Calculated properties

Compound  System  Method  Remark  log10 of the ZPE-corrected forward rate constant in s⁻¹ at 125 °C  log10 of the ZPE-corrected forward rate constant in s⁻¹ at 400 °C
Ge dangling bond with mixed back-bonding (two Si, one Ge) near SiO2-covered relaxed Si0.5Ge0.5(001)  0.5 Å into the Si0.5Ge0.5 from interface 2, total charge 0, reaction: Ge-H + HF → Ge-F + H2  HISS + transition-state theory with a kT/h prefactor  one path at one site in one model; not checked against measurements  -7.0  1.4